Calculated properties

RPBE//rev-vdW-DF2 run on reaction Ti(CH3NCH2)(N(CH3)2)3* → Ti(N(CH3)2)3* + CH3NCH2* on Si-terminated C54-TiSi2(111) (remark: the surface itself rearranges) finished: reaction barrier measured from the adsorbed reactant = 1.17 eV
rev-vdW-DF2 run on the reaction cyclo[CH(CH2CH3)CH2CH2CH2CH2CH2]* → cyclo[C(CH2CH3)CH2CH2CH2CH2CH2]* + H* on Ru(10-15) (remark: this method missed its lab check) finished: reaction barrier measured from the adsorbed reactant = 0.61 eV, transition-state energy relative to the gas-phase reactant = -0.54 eV
rev-vdW-DF2 run on decomposition of adsorbed CCCC to adsorbed CCC and adsorbed atomic carbon on the Ir(111) surface (remark: this method missed its lab check) finished: reaction barrier measured from the adsorbed reactant = 1.07 eV
rev-vdW-DF2 run on SiI2* → SiI* + I* on Mo(111) (remark: this method missed its lab check; the path may rise further; only an estimate, as no saddle converged; a reactant or product has no intact minimum; further bonds break past the saddle) finished: reaction barrier measured from the adsorbed reactant = 0.00 eV, transition-state energy relative to the gas-phase reactant = -4.08 eV
RPBE//rev-vdW-DF2 run on *CH3N(CH3)CH2CH2NCH3 → *CH3N(CH3)CH2CHNCH3 + *H on the Ni/Si-terminated NiSi(111) facet finished: reaction barrier measured from the adsorbed reactant = 1.29 eV
r2SCAN+rVV10//rev-vdW-DF2 run on surface decomposition of Al(CH3)3F* to Al(CH3)3* + F* on the Al termination of Al3Ti(110) (remark: the same calculation in rev-vdW-DF2 missed its lab check) finished: reaction barrier measured from the adsorbed reactant = 0.82 eV
rev-vdW-DF2 run on *SiHF3 → *SiHF2 + *F on the Co/Si-terminated CoSi(100) facet (remark: this method missed its lab check) finished: reaction barrier measured from the adsorbed reactant = 0.60 eV, transition-state energy relative to the gas-phase reactant = -0.58 eV
r2SCAN+rVV10//rev-vdW-DF2 run on surface decomposition of MoF2* to MoF* + F* on the Si termination of Mo3Si(110) (remark: the same calculation in rev-vdW-DF2 missed its lab check) finished: reaction barrier measured from the adsorbed reactant = 0.09 eV
r2SCAN+rVV10//rev-vdW-DF2 run on surface step SiCl(ads) → Cl(ads) + Si(ads) on Mo5Si3(110) with Si termination (remark: the same calculation in rev-vdW-DF2 missed its lab check; the saddle is mainly another motion than the bond's breaking) finished: reaction barrier measured from the adsorbed reactant = 1.09 eV
r2SCAN+rVV10//rev-vdW-DF2 run on Rh(CH2CHCH2)3(ads) → Rh(CH2CHCH2)2(CH2CHCH)(ads) + H(ads) on Rh(111) at a H precoverage of 5.1 nm⁻², 1.57 nm² of surface per periodic cell (remark: the same calculation in rev-vdW-DF2 missed its lab check on clean surfaces' barriers; the slab's lower magnetic state isn't used) finished: reaction barrier measured from the adsorbed reactant = 0.55 eV, ΔETS relative to the clean surface (gas-phase reference for both) = -0.06 eV
rev-vdW-DF2 run on reaction Al(N(CH3)2)(iPr-amd)* → Al(iPr-amd)* + N(CH3)2* on Al-terminated θ-CuAl2(001), iPr-amd: N,N'-diisopropylacetamidinate (remark: this method missed its lab check) finished: reaction barrier measured from the adsorbed reactant = 1.06 eV
RPBE//rev-vdW-DF2 run on Al(CH3)F2(ads) → AlF2(ads) + CH3(ads) on RuAl(100) with Al termination finished: reaction barrier measured from the adsorbed reactant = 1.42 eV, transition-state energy relative to the gas-phase reactant = -0.33 eV
RPBE//rev-vdW-DF2 run on transfer of one hydrogen atom from adsorbed CH3NH to the Mo/N-terminated β-Mo2N(001) surface to leave adsorbed CH3N finished: reaction barrier measured from the adsorbed reactant = 1.25 eV
RPBE//rev-vdW-DF2 run on dissociation of Ta(CH3CH(CH2)CH3)Cl4* into Ta(CH3C(CH2)CH3)Cl4* and H* on Al-terminated Al3Ta(110) (remark: the barrier may be too low, as DFT didn't follow the whole path) finished: reaction barrier measured from the adsorbed reactant = 1.05 eV
optB88-vdW//rev-vdW-DF2 run on formation of TiCl3* and CH3CH(CH2)CH3* from Ti(CH3CH(CH2)CH3)Cl3* on the Al-terminated (110) facet of γ-phase TiAl (remark: the same calculation in rev-vdW-DF2 missed its lab check) finished: reaction barrier measured from the adsorbed reactant = 0.63 eV
r2SCAN+rVV10//rev-vdW-DF2 run on elementary step SiClF2* → SiClF* + F* on the Ru/Si-terminated (110) surface of RuSi in the CsCl structure type (remark: the same calculation in rev-vdW-DF2 missed its lab check) finished: reaction barrier measured from the adsorbed reactant = 1.33 eV
optB88-vdW//rev-vdW-DF2 run on Ta(HBr)(NH2)Br2(ads) → Ta(NH2)Br2(ads) + HBr(ads) on ε-TaN(10-11) (N termination) (remark: the same calculation in rev-vdW-DF2 missed its lab check; only an estimate, as no saddle converged; the top lies below the separated reactants or products) finished: reaction barrier measured from the adsorbed reactant = -0.06 eV
RPBE//rev-vdW-DF2 run on the reaction SiH3N(CH3)2* → N(CH3)2* + SiH3* on Si-terminated TaSi2(10-12) (remark: the saddle has no imaginary mode on a rigid slab) finished: reaction barrier measured from the adsorbed reactant = 0.34 eV, transition-state energy relative to the gas-phase reactant = -0.17 eV
rev-vdW-DF2 run on CH2C* → CH2* + C* on Si-terminated PtSi(011) (b < a < c setting) (remark: this method missed its lab check; the surface itself rearranges) finished: reaction barrier measured from the adsorbed reactant = 2.43 eV
optB88-vdW//rev-vdW-DF2 run on *HCHO → *CH2 + *O on the N/Ti-terminated TiN(100) facet (remark: the same calculation in rev-vdW-DF2 missed its lab check; the barrier may be too low, as DFT didn't follow the whole path) finished: reaction barrier measured from the adsorbed reactant = 0.94 eV, transition-state energy relative to the gas-phase reactant = -0.46 eV
rev-vdW-DF2 run on fragmentation of adsorbed CHNCH into HCN and CH adspecies on Si-terminated t-MoSi2(112) (remark: this method missed its lab check; the surface itself rearranges) finished: reaction barrier measured from the adsorbed reactant = 1.17 eV
RPBE//rev-vdW-DF2 run on dissociation step *Al(CH3)2F → *Al(CH3)F + *CH3 on the (110) facet of NiAl terminated by both Al and Ni finished: reaction barrier measured from the adsorbed reactant = 0.34 eV, transition-state energy relative to the gas-phase reactant = -0.14 eV
rev-vdW-DF2 run on the reaction SiH3SiHSiH3* → SiH3SiH* + SiH3* on Si-terminated IrSi(011) (axes b < a < c) (remark: this method missed its lab check; an adsorbate has partly split) finished: reaction barrier measured from the adsorbed reactant = 0.44 eV
optB88-vdW//rev-vdW-DF2 run on CHCHCCHCH* → CHCHCCHC* + H* on Ni(111) (remark: the same calculation in rev-vdW-DF2 missed its lab check) finished: reaction barrier measured from the adsorbed reactant = 0.77 eV